Calculated properties

[r2SCAN] ZrSi2 (Cmcm), interstitial C, another low site, C next to 3 Si and 2 Zr, 1.83 Å from the nearest ideal Si site: minimum C-Si distance = 1.85 angstrom, minimum C-Zr distance = 2.15 angstrom